Calculated properties

hydrogenated amorphous SiCN with 21 atomic percent hydrogen (simulated as Si46N32C26H28), one CO molecule by PBE0-D3(BJ) on r2SCAN+rVV10 geometries (remark: not checked against measurements; the glass is a bond-switching model; for the intact gas, which may also react with the glass; may be too low, as a cell with no path isn't counted; in some cells the gas reacts beyond the saddle, or counted from a lower form of the glass) -> energy barrier for diffusion along the easiest path through the glass (highest point minus lowest-energy site, median of 3 supercells) 1.58 eV
amorphous SiBCN with 8% H (modelled as Si28B24N54C8H10), one CH4 molecule by rev-vdW-DF2 on r2SCAN+rVV10 geometries (remark: not checked against measurements; the glass is a bond-switching model; for the intact gas, which may also react with the glass; in some cells counted from a lower form of the glass) -> energy barrier for diffusion along the easiest path through the glass (highest point minus lowest-energy site, median of 5 supercells) 2.40 eV